Simulation summary

amorphous InGaZnO₄ generated with a cooling rate of 3 K/ps, In atom (bonded to 5 O; 3.69 Å from the defect) at interstitial H (charge +1; as a hydroxyl; nearest metals Zn at 2.5 Å, Zn at 2.6 Å, In at 2.7 Å, Zn at 2.9 Å and Zn at 3.0 Å)
functional: r2SCAN meta-GGA
remark: such values missed their lab check, which had only other elements; a learned potential made the glass
¹¹⁵In quadrupolar coupling constant C_Q: 227 MHz
η_Q: 0.79

a-InGaZnO (In:Ga:Zn = 2:2:1), In atom (bonded to 6 O at 2.08 to 2.28 Å), defect-free, quenched sample 7
functional: LAK on r2SCAN geometries
remark: such values missed their lab check, which had only other elements; a learned potential made the glass
¹¹⁵In quadrupolar coupling constant C_Q: -204 MHz

a-InGaZnO (In:Ga:Zn = 10:1:1), In atom (bonded to 6 O at 2.12 to 2.20 Å), defect-free, quenched sample 1
functional: r2SCAN with semicore states
remark: such values missed their lab check, which had only other elements; a learned potential made the glass
¹¹⁵In quadrupolar coupling constant C_Q: 118 MHz

a-InGaZnO (In:Ga:Zn = 2:1:3), In atom (bonded to 5 O and 1 H; to 5 O without the defect; 2.07 Å from the defect) at an O vacancy holding two H (charge 0; as two H on metals; the missing O was bonded to 1 In and 2 Zn; nearest metals Zn at 2.2 Å, In at 2.2 Å, Zn at 2.4 Å, In at 2.9 Å and Zn at 3.2 Å)
functional: r2SCAN meta-GGA
remark: such values missed their lab check, which had only other elements; a learned potential made the glass
¹¹⁵In quadrupolar coupling constant C_Q: -195 MHz
η_Q: 0.45

a-InGaZnO (In:Ga:Zn = 5:1:6), In atom (bonded to 6 O; 3.92 Å from the defect) at interstitial H (charge +1; as a hydroxyl; nearest metals Zn at 2.4 Å, Zn at 2.5 Å, In at 2.5 Å, Zn at 2.5 Å and Ga at 2.6 Å)
functional: r2SCAN meta-GGA
remark: such values missed their lab check, which had only other elements; a learned potential made the glass
¹¹⁵In quadrupolar coupling constant C_Q: 110 MHz
η_Q: 0.62

a-InGaZnO (In:Ga:Zn = 3:2:1), In atom (bonded to 6 O; 3.74 Å from the defect) at an O vacancy holding one H (charge -1; as H on metal; the missing O was bonded to 2 In, 1 Ga and 1 Zn; nearest metals Ga at 2.1 Å, In at 2.1 Å, Zn at 2.4 Å, In at 2.5 Å and In at 3.6 Å)
functional: r2SCAN meta-GGA
remark: such values missed their lab check, which had only other elements; a learned potential made the glass; metals trap two of the electrons, and in HSE06 such forms are almost never as stable as charge +1; includes a lasting rearrangement of the glass
¹¹⁵In quadrupolar coupling constant C_Q: 140 MHz
η_Q: 0.85

a-InGaZnO (In:Ga:Zn = 2:1:1), In atom (bonded to 6 O; 3.92 Å from the defect) at an O vacancy holding one H (charge +1; as H on metal; the missing O was bonded to 3 In and 1 Ga; nearest metals In at 2.0 Å, Ga at 2.0 Å, In at 2.7 Å, In at 3.3 Å and Ga at 3.6 Å)
functional: LAK on r2SCAN geometries
remark: such values missed their lab check, which had only other elements; a learned potential made the glass
¹¹⁵In quadrupolar coupling constant C_Q: 202 MHz

amorphous In-Zn mixed oxide with a molar In-to-Zn ratio of 1:1, In atom (bonded to 5 O and 1 H; to 5 O without the defect; 1.82 Å from the defect) at an O vacancy holding two H (charge 0; as two H on metals; the missing O was bonded to 4 In; nearest metals In at 2.1 Å, In at 2.2 Å, In at 2.2 Å, In at 2.3 Å and Zn at 3.5 Å)
functional: HSE06 on r2SCAN geometries
remark: such values missed their lab check, which had only other elements; a learned potential made the glass
¹¹⁵In quadrupolar coupling constant C_Q: 232 MHz

a-InGaZnO (In:Ga:Zn = 2:3:1), In atom (bonded to 5 O; 3.06 Å from the defect) at interstitial H (charge -1; as H on metal; nearest metals In at 1.8 Å, Ga at 1.8 Å, Zn at 2.8 Å, Ga at 3.0 Å and In at 3.1 Å)
functional: r2SCAN meta-GGA
remark: such values missed their lab check, which had only other elements; a learned potential made the glass; usually not the lowest form at this charge; the sign means little, as η is near 1
¹¹⁵In quadrupolar coupling constant C_Q: 137 MHz
η_Q: 0.90

amorphous In₂O₃, In atom (bonded to 5 O; to 6 O without the defect; 2.80 Å from the defect) at an O vacancy holding one H (charge +1; as H on metal; the missing O was bonded to 3 In; nearest metals In at 2.3 Å, In at 2.7 Å, In at 2.8 Å, In at 2.8 Å and In at 3.6 Å)
functional: r2SCAN meta-GGA
remark: such values missed their lab check, which had only other elements; a learned potential made the glass
¹¹⁵In quadrupolar coupling constant C_Q: 372 MHz
η_Q: 0.55

amorphous In-Ga mixed oxide with a molar In-to-Ga ratio of 2:1, In atom (with a share of the trapped electrons; neighbours O at 2.14, 2.19, 2.31 and 2.36 Å; nearest metal In at 2.84 Å; 1.7 Å from the defect) at an O vacancy (charge 0; the missing O was bonded to 2 In and 1 Ga; nearest metals In at 1.7 Å, In at 1.7 Å, Ga at 2.6 Å, Ga at 3.1 Å and Ga at 3.3 Å)
functional: r2SCAN meta-GGA
remark: such values missed their lab check, which had only other elements; a learned potential made the glass; it may ionize in a larger cell
¹¹⁵In quadrupolar coupling constant C_Q: -295 MHz
η_Q: 0.29

a-InGaZnO (In:Ga:Zn = 4:1:1), In atom (bonded to 6 O; 3.04 Å from the defect) at interstitial H (charge +1; as a hydroxyl; nearest metals In at 2.7 Å, In at 2.7 Å, In at 2.8 Å, In at 3.0 Å and In at 3.1 Å)
functional: HSE06 on r2SCAN geometries
remark: such values missed their lab check, which had only other elements; a learned potential made the glass; the structure isn't a minimum in HSE06; includes a lasting rearrangement of the glass
¹¹⁵In quadrupolar coupling constant C_Q: 279 MHz

amorphous In-Ga oxide (In:Ga = 1:1), In atom (bonded to 6 O at 2.09 to 2.34 Å), defect-free, quenched sample 3
functional: HSE06 on r2SCAN geometries
remark: such values missed their lab check, which had only other elements; a learned potential made the glass
¹¹⁵In quadrupolar coupling constant C_Q: -209 MHz

amorphous In-Ga-Zn oxide (In:Ga:Zn = 1:1:4), In atom (bonded to 6 O; 3.80 Å from the defect) at an O vacancy holding one H (charge -1; as H on metal; the missing O was bonded to 1 In and 2 Zn; nearest metals Zn at 1.9 Å, Zn at 1.9 Å, In at 2.5 Å, Zn at 3.0 Å and Ga at 3.1 Å)
functional: HSE06 on r2SCAN geometries
remark: such values missed their lab check, which had only other elements; a learned potential made the glass; metals trap two of the electrons, and in HSE06 such forms are almost never as stable as charge +1; includes a lasting rearrangement of the glass; the sign means little, as η is near 1
¹¹⁵In quadrupolar coupling constant C_Q: 137 MHz

amorphous In-Ga mixed oxide with a molar In-to-Ga ratio of 3:1, In atom (bonded to 5 O; 3.73 Å from the defect) at an O vacancy holding one H (charge +1; as H on metal; the missing O was bonded to 3 In and 1 Ga; nearest metals In at 2.0 Å, In at 2.2 Å, In at 2.3 Å, Ga at 2.9 Å and In at 3.7 Å)
functional: LAK on r2SCAN geometries
remark: such values missed their lab check, which had only other elements; a learned potential made the glass
¹¹⁵In quadrupolar coupling constant C_Q: 320 MHz

a-InGaZnO (In:Ga:Zn = 3:1:2), In atom (bonded to 5 O; 3.98 Å from the defect) at an O vacancy (charge +2; the missing O was bonded to 2 In and 1 Zn; nearest metals Zn at 2.0 Å, In at 2.3 Å, In at 2.6 Å, Ga at 3.2 Å and Zn at 3.3 Å)
functional: LAK on r2SCAN geometries
remark: such values missed their lab check, which had only other elements; a learned potential made the glass
¹¹⁵In quadrupolar coupling constant C_Q: 174 MHz

amorphous In-Ga mixed oxide with a molar In-to-Ga ratio of 1:5, In atom (bonded to 5 O; 3.50 Å from the defect) at an O vacancy holding one H (charge -1; as H on metal; the missing O was bonded to 3 Ga; nearest metals Ga at 1.9 Å, Ga at 2.0 Å, Ga at 2.6 Å, Ga at 3.2 Å and Ga at 3.4 Å)
functional: LAK on r2SCAN geometries
remark: such values missed their lab check, which had only other elements; a learned potential made the glass; metals trap two of the electrons, and in HSE06 such forms are almost never as stable as charge +1
¹¹⁵In quadrupolar coupling constant C_Q: -273 MHz

a-InGaZnO (In:Ga:Zn = 3:1:1), In atom (bonded to 5 O at 1.99 to 2.51 Å), defect-free, quenched sample 3
functional: LAK on r2SCAN geometries
remark: such values missed their lab check, which had only other elements; a learned potential made the glass
¹¹⁵In quadrupolar coupling constant C_Q: -392 MHz

amorphous In-Ga-Zn oxide (In:Ga:Zn = 5:1:3), In atom (bonded to 6 O; 3.93 Å from the defect) at an O vacancy (charge +2; the missing O was bonded to 4 In; nearest metals In at 2.2 Å, In at 2.4 Å, In at 2.4 Å, In at 2.4 Å and Zn at 3.6 Å)
functional: LAK on r2SCAN geometries
remark: such values missed their lab check, which had only other elements; a learned potential made the glass
¹¹⁵In quadrupolar coupling constant C_Q: 100 MHz

a-InGaZnO (In:Ga:Zn = 1:1:2), In atom (bonded to 5 O at 2.04 to 2.20 Å) (the higher in coupling of 2 such), defect-free, quenched sample 5
functional: r2SCAN meta-GGA
remark: such values missed their lab check, which had only other elements; a learned potential made the glass
¹¹⁵In quadrupolar coupling constant C_Q: 229 MHz
η_Q: 0.83

a-InGaZnO (In:Ga:Zn = 4:2:3), In atom (with a share of the trapped electrons; neighbours O at 2.11, 2.12, 2.17 and 2.20 Å; nearest metal Zn at 2.60 Å; 2.17 Å from the defect) at an O vacancy holding one H (charge -1; as H on metal; the missing O was bonded to 1 In, 1 Ga and 2 Zn; nearest metals Zn at 1.6 Å, In at 2.0 Å, In at 2.2 Å, Zn at 2.3 Å and Ga at 3.0 Å)
functional: r2SCAN meta-GGA
remark: such values missed their lab check, which had only other elements; a learned potential made the glass; it may ionize in a larger cell; metals trap two of the electrons, and in HSE06 such forms are almost never as stable as charge +1
¹¹⁵In quadrupolar coupling constant C_Q: -187 MHz
η_Q: 0.26

a-InGaZnO (In:Ga:Zn = 2:1:2), In atom (bonded to 6 O; 3.78 Å from the defect) at an O vacancy holding one H (charge +1; as H on metal; the missing O was bonded to 1 In, 1 Ga and 1 Zn; nearest metals Ga at 1.6 Å, Zn at 2.0 Å, In at 2.4 Å, Zn at 3.5 Å and Zn at 3.7 Å)
functional: r2SCAN meta-GGA
remark: such values missed their lab check, which had only other elements; a learned potential made the glass
¹¹⁵In quadrupolar coupling constant C_Q: 153 MHz
η_Q: 0.70